Computed values

crystal, case, theory, remark, result
Hf₂Si₂O₅N₂ in the amorphous state, "reaction Hf-N + H2O → Hf-OH + H-N of one molecule with one Hf-N bond, at one 2.08 Å bond picked as typical, with the attacked Hf bonded to 5 O and 2 N, and the leaving N to 1 Si and 2 Hf at angles of 106° and 122° to the bond, in the product", r2SCAN+rVV10, a learned potential made the glass; other bonds change too; the attacked bond doesn't fully break, attacked-Hf Bader charge 2.56 e; QTAIM charge of the leaving N atom -1.77 e; QTAIM charge of the molecule's O atom -1.33 e; net Bader charge on the transferring H 0.40 e
HfSiO₄ in the amorphous state, "reaction Hf-O + H2O → Hf-OH + H-O of one molecule with one Hf-O bond, at one 2.24 Å bond picked as typical, with the attacked Hf bonded to 6 O, and the leaving O to 1 Si and 2 Hf at angles of 104° and 127° to the bond, before the molecule comes", r2SCAN+rVV10, a learned potential made the glass, attacked-Hf Bader charge 2.66 e; QTAIM charge of the leaving O atom -1.51 e
HfO₂ in the amorphous state, "reaction Hf-O + CH3OH → Hf-OCH3 + H-O of one molecule with one Hf-O bond, at one 2.17 Å bond picked as typical, with the attacked Hf bonded to 7 O, and the leaving O to 4 Hf at angles of 101°, 106° and 130° to the bond, before the molecule comes", r2SCAN+rVV10, a learned potential made the glass, attacked-Hf Bader charge 2.66 e; QTAIM charge of the leaving O atom -1.31 e
amorphous HfAl2O5, "reaction Hf-O + HF → Hf-F + H-O of one molecule with one Hf-O bond, at one 2.01 Å bond picked for a low transition state, with the attacked Hf bonded to 6 O, and the leaving O to 2 Al and 1 Hf at angles of 107° and 136° to the bond, in the product", r2SCAN+rVV10, a learned potential made the glass; other bonds change too; the molecule falls apart with no barrier; the attacked bond doesn't fully break, attacked-Hf Bader charge 2.67 e; QTAIM charge of the leaving O atom -1.50 e; QTAIM charge of the molecule's F atom -0.78 e; net Bader charge on the transferring H 0.68 e